First-principles data

Crystal & Symmetry & Theory & Remark & Result \\
\hline
Mg$_5$Pd$_6$Si & Cmmm & r2SCAN & - & bulk modulus B$_0$ 110 GPa \\
SnGe$_2$Si & Cmcm & r2SCAN & - & modulus of rigidity 47 GPa; Young's modulus E 114 GPa \\
GaThN(010) slab & Cmcm & r²SCAN+rVV10 & - & surface formation energy 1.1 J m⁻² \\
BaAl2SiO6 & R32 & G0W0 with spin-orbit coupling & - & theoretical energy gap 7.5 eV \\
Ti$_3$Co$_2$BeO & Fd$\bar{3}$m & r2SCAN & - & mass per unit volume 6.00 g/cm³; cohesive energy 5.36 eV atom⁻¹; DOS at the Fermi level 0.73 per eV per atom \\
Rb$_4$La$_4$Ta$_7$ReO$_{28}$ & Cm & r²SCANh & - & ΔE$_f$ -3.1 eV atom⁻¹ \\
Sr2BiInO6 & P21/c & HSE06 & - & theoretical energy gap 2.2 eV \\
Co$_5$Si & P6$_3$/mmc & r2SCAN & - & theoretical energy gap 0.0 eV \\
HfGaAl$_2$(212) slab & P4/mmm & r2SCAN & - & surface formation energy 1.2 J m⁻² \\
LiMg$_2$InO$_4$ & I4/mmm & r²SCAN+rVV10 & - & modulus of rigidity 105 GPa; Young's modulus E 256 GPa \\
Tl$_2$ZrTeO$_6$ & R3 & r2SCAN & - & mass per unit volume 6.53 g/cm³; formation energy with respect to competing phases 22 meV per atom; cohesive energy 4.72 eV atom⁻¹ \\
Ag$_2$In$_2$Se$_3$S & C2 & r²SCAN+rVV10 & - & mass per unit volume 5.61 g/cm³; formation energy with respect to competing phases 2 meV per atom; cohesive energy 3.36 eV atom⁻¹ \\
CsNb$_5$O$_{13}$ & P2$_1$/m & r2SCAN & - & net magnetic moment μ 0.0 Bohr magnetons per atom \\
KHfO$_3$ & Pm$\bar{3}$m & r2SCAN & - & mass per unit volume 6.15 g/cm³; formation energy with respect to competing phases 141 meV per atom; cohesive energy 5.84 eV atom⁻¹; DOS at the Fermi level 0.47 per eV per atom \\
InAl$_3$N$_4$(010) slab & Pmn2$_1$ & r2SCAN & - & surface formation energy 2.0 J m⁻² \\
Co$_5$Ni$_3$Pt$_7$ & Cmmm & r2SCAN & - & average volume per atom 13 Å^3/atom \\
Hg5Cd11P32 & P1 & r²SCANh & - & theoretical energy gap 1.1 eV \\
AlRhF$_6$ & R32 & r2SCAN & - & modulus of rigidity 53 GPa; Young's modulus E 122 GPa \\
Zr$_4$N$_2$H(001) slab & C2/m & r2SCAN & - & WF 3.5 eV \\
Cu$_7$V$_{12}$O$_{33}$ & P$\bar{1}$ & r²SCAN+U & the magnetic order is undecided & maximum local magnetic moment 0.33 Bohr magnetons; J$_s$ 0.02 T; energy gain of the FM state over the most stable alternative spin configuration 0.0 meV per magnetic atom \\
rock-salt calcium selenide(100) slab & Fm$\bar{3}$m & r²SCAN+rVV10 & - & VBM depth below vacuum 5.0 eV \\
RhIrP & P4/nmm & r2SCAN & - & modulus of rigidity 98 GPa; Young's modulus E 262 GPa \\
TaWCoSn & I4/mmm & r2SCAN & - & average volume per atom 17 Å^3/atom \\
CsBeAlTe$_2$Se & C222$_1$ & r²SCAN+rVV10 & - & weighted surface energy γ̄ (Wulff shape) 0.23 J m⁻²; proportion of the equilibrium particle surface occupied by the dominant facet type 59 %; ECS flatness 1.18; crystal elongation from the Wulff construction 2.11; Wulff crystal sphericity 0.82; formation energy at a particle size of 5 nm -0.810 eV atom⁻¹ \\
OsRh$_{31}$Ge$_{16}$ & Pm & r2SCAN & - & net magnetic moment μ 0.0 Bohr magnetons per atom \\
Ba$_2$CuSi$_3$(20$\bar{2}$1) slab & P6/mmm & r²SCAN+rVV10 & - & WF 3.0 eV \\
Sr$_5$Bi$_2$O$_2$ & Pbam & r2SCAN & - & net magnetic moment μ 0.0 Bohr magnetons per atom \\
NiNb$_4$Se$_8$ & P6$_3$/mmc & r2SCAN & - & bulk modulus B$_0$ 68 GPa \\
Ca$_3$LaAsSe$_3$ & I$\bar{4}$3m & r²SCAN+rVV10 & - & theoretical energy gap 1.5 eV \\
FrAl$_2$SbTe$_2$ & P$\bar{4}$m2 & G₀W₀@r²SCAN & - & theoretical fundamental band gap from G₀W₀ 2.16 eV \\
CsGa$_3$Te$_4$ & Pbam & HSE06 & - & theoretical smallest direct gap 1.47 eV \\
Lu$_{11}$AgTa$_4$O$_{28}$ & P1 & r²SCANh & - & ΔE$_f$ -3.5 eV atom⁻¹ \\